optB88-vdW gives a slab cut parallel to the (001) plane of Rh$_{4}$Pd (roughly 14 Å in thickness, corresponding to a {110} face of the cubic parent) a D(E) averaged from about 0.2 eV below to about 0.2 eV above E$_{F}$ of 1.665 states/eV per atom. PBEsol+SOC gives the (110) surface of CsCl-type NpAs (Pm-3m) (9.7 Å film) a D(E) averaged from about 0.2 eV below to about 0.2 eV above E$_{F}$ of 2.179 states/eV per atom, a largest atomic spin magnetic moment of 3.528 μB and a magnitude of the largest atomic orbital magnetic moment of 3.171 μB. vdW-DF3-opt2 predicts that a 2D slab of Co$_{2}$AsTe$_{2}$ (P6$_{3}$/mmc) (3-layer) has a D(E) averaged from about 0.2 eV below to about 0.2 eV above E$_{F}$ of 0.541 states/eV per atom. DFT (PBEsol) predicts that Ti$_{4}$NiZn (P4/mmm) has a D(E) averaged from about 0.2 eV below to about 0.2 eV above E$_{F}$ of 0.822 states/eV per atom. r²SCAN+D4 gives the (0001) surface of CdSb2 (P-3m1) (21.9 Å film) a D(E) averaged from about 0.2 eV below to about 0.2 eV above E$_{F}$ of 0.565 states/eV per atom. v2-sregTM gives Bi$_{2}$AsTe (R$\bar{3}$m) (remark: doubtful) a D(E) averaged from about 0.2 eV below to about 0.2 eV above E$_{F}$ of 0.623 states/eV per atom and an average band velocity magnitude at E$_{F}$ of 8.783 10⁵ m/s. HSE06 hybrid DFT predicts that the (10-10) surface of Sc2PdGa3 (P63/mmc) (9.1 Å film) has a D(E) averaged from about 0.2 eV below to about 0.2 eV above E$_{F}$ of 0.330 states/eV per atom. r²SCAN+SOC gives the (110) surface of VIr8 (I4/mmm) (11.4 Å film) a D(E) averaged from about 0.2 eV below to about 0.2 eV above E$_{F}$ of 1.016 states/eV per atom. HSE06 hybrid DFT predicts that a slab cut parallel to the (10$\bar{1}$0) plane of BaGa$_{5}$ (roughly 8 Å in thickness, outermost Ga sites occupied by Al) (remark: doubtful) has a D(E) averaged from about 0.2 eV below to about 0.2 eV above E$_{F}$ of 0.219 states/eV per atom. r2SCAN meta-GGA gives the (101) facet of Ga$_{6}$Sn (P4/nbm) (t$_{film}$ = 9.4 Å) a D(E) averaged from about 0.2 eV below to about 0.2 eV above E$_{F}$ of 0.408 states/eV per atom. DFT (PBEsol) predicts that RuIr$_{2}$Co (I4/mmm) has a D(E) averaged from about 0.2 eV below to about 0.2 eV above E$_{F}$ of 1.254 states/eV per atom, an average band velocity magnitude at E$_{F}$ of 4.181 10⁵ m/s, an arithmetic mean of the Voigt and Reuss shear moduli of 212.6 GPa, an aggregate Young's modulus Y (VRH) of 525.8 GPa, a single-crystal elastic constant C11 of 543.5 GPa and a single-crystal elastic constant C12 of 253.3 GPa. r²SCAN+SOC gives the (110) facet of MgCu$_{2}$In (Fm$\bar{3}$m) (t$_{film}$ = 8.9 Å) (remark: doubtful) a D(E) averaged from about 0.2 eV below to about 0.2 eV above E$_{F}$ of 0.293 states/eV per atom. SOGGA predicts that a slab cut parallel to the (010) plane of Ba$_{3}$Cu$_{2}$O$_{5}$ (~8 Å thick, indexed on the ordered crystal's axes, outermost Ba replaced by Pb) has a D(E) averaged from about 0.2 eV below to about 0.2 eV above E$_{F}$ of 0.454 states/eV per atom, a degree of spin polarisation around E$_{F}$ of -52.32 % and a largest atomic spin magnetic moment of 0.249 μB. DFT (PBEsol) gives a slab cut parallel to the (001) plane of Sr$_{3}$Rh$_{4}$Zn$_{2}$ (~8 Å thick, indexed on the ordered crystal's axes, outermost Rh replaced by Ir) (remark: doubtful) a D(E) averaged from about 0.2 eV below to about 0.2 eV above E$_{F}$ of 1.059 states/eV per atom. vdW-DF-cx predicts that a slab cut parallel to the (001) plane of Mg$_{2}$Sc$_{2}$Zr (~11 Å thick, indexed on the ordered crystal's axes, outermost Mg replaced by Hg) has a D(E) averaged from about 0.2 eV below to about 0.2 eV above E$_{F}$ of 1.194 states/eV per atom. DFT (PBEsol) gives the (110) facet of HfAuIn (I4/mmm) (t$_{film}$ = 4.8 Å) a D(E) averaged from about 0.2 eV below to about 0.2 eV above E$_{F}$ of 0.906 states/eV per atom.